DFT results

compound & space group & system & experiment & functional & remark & result \\
\hline
Na2LiAl2(PO4)3 & I41/acd & - & - & r2SCAN & - & heat of formation -2.70 eV atom⁻¹ \\
TaIrB & Pnma & - & - & r2SCAN & - & magnetization M 0.00 μB per atom \\
InAl4N5 & P21 & H_i center & - & r2SCAN & - & binding energy E_b of one inserted H atom -2.52 eV; excess volume of the cell with one added H atom over the pristine cell 5.8 Å3; M_tot(host cell + one H atom) − M_tot(host cell) 0.99 Bohr magnetons \\
ZnGa5TiN7 & P1 & - & - & r2SCAN & - & heat of formation -0.74 eV atom⁻¹ \\
K2In2GeSe6 & Cc & - & - & r2SCAN+rVV10 & - & ρ_calc 4.14 g/cm3; energy relative to competing phases 8 meV per atom; atomisation energy per atom 3.36 eV atom⁻¹ \\
LiGe & P42/n & - & - & r2SCAN+rVV10 & - & heat of formation -0.10 eV atom⁻¹ \\
La4CuAl3O12 & P-1 & V_O^{×} center, O-rich growth conditions & - & r2SCAN & - & formation enthalpy 2.29 eV \\
GaPO4 & Pna21 & - & - & HSE06 with spin-orbit coupling where it matters, at 300 K & - & HSE06 electron DOS mass 0.57 m_e \\
LiAu3Hf2O6 & C2/m & - & - & HSE06 & - & calculated E_g (direct) 2.92 eV; calculated E_gap with SO coupling 2.63 eV \\
Mg8ScZr7N16 & P-42m & - & - & r2SCAN & - & atomic volume 11.4 A^3/atom \\
ThFe2Ga2C & P4/mmm & - & - & r2SCAN & the magnetic order is undecided & maximum atomic magnetic moment μ_max 2.13 Bohr magnetons; spontaneous magnetization 0.54 T; magnitude of the spin polarisation P at the Fermi energy 13 %; magnetic energy difference ΔE = E_other − E_FM (lowest-energy other order) 2 meV per magnetic atom \\
GdBi17Sb6Se36 & Pm & - & - & r2SCAN+rVV10 & - & atomic volume 29.1 A^3/atom \\
Hf2ZrNi2 & C2/m & (20-1) surface, no spin & - & r2SCAN & - & surface energy per unit area 1.95 J/m^2 \\
Cu5Hg2BeGe2Te10 & I-42m & - & - & r2SCAN & - & ρ_calc 6.45 g/cm3; energy relative to competing phases 30 meV per atom; atomisation energy per atom 2.88 eV atom⁻¹; D(E_F) 0.21 per eV per atom \\
Os2Al2Si & I4/mmm & - & - & r2SCAN & - & calculated bandgap 0.00 eV \\
V2O5 & P-4m2 & - & V2O5 (Pmmn): band gap = 2.2 eV & HSE06 & - & calculated bandgap 2.29 eV \\
YScCu4 & F-43m & - & - & r2SCAN & - & magnetization M 0.00 μB per atom \\
W12Po2Se11S11 & Cm & - & - & r2SCAN+D4 & - & heat of formation -0.66 eV atom⁻¹ \\
Na2Ba3Sr3Ca2B6N12(110) surface & P-1 & - & - & r2SCAN & may be polar & surface energy per unit area 1.17 J/m^2 \\
LiGaSn2O6 & Pnn2 & - & - & r2SCAN+rVV10 & - & heat of formation -2.02 eV atom⁻¹ \\
MnFe5Ge3(0001) surface & P-31m & - & - & RPBE & - & E_ads(N) from RPBE 0.06 eV \\
In2GaAlAs4 & I-4 & (100) surface & - & r2SCAN & - & surface energy per unit area 0.91 J/m^2 \\
CaTi4Sn3O12 & R-3 & - & - & r2SCAN & - & bulk modulus 38 GPa \\
ScGeSe3 & R-3 & neutral Se vacancy, Se-rich & - & r2SCAN+rVV10 & - & formation enthalpy 2.23 eV \\